DFT results

Calculations on CaLaYAg(110) surface in P4mm (7.7 Å thick) with r2SCAN+D3(BJ)-ATM yield a DOS within ~0.2 eV of EF of 1.121 states/eV per atom. Calculations on BaIr4Si4(001) surface in I4/m (6.1 Å thick) with LDA yield a DOS within ~0.2 eV of EF of 0.655 states/eV per atom. Calculations on the (010) surface of TiAlNb2C4 in C2/m (4.6 Å film) with r2SCAN yield a DOS within ~0.2 eV of EF of 0.450 states/eV per atom. With r2SCAN, we obtain for Ag3Cu(11-20) surface in P-6m2 (4.2 Å thick) a DOS within ~0.2 eV of EF of 0.274 states/eV per atom.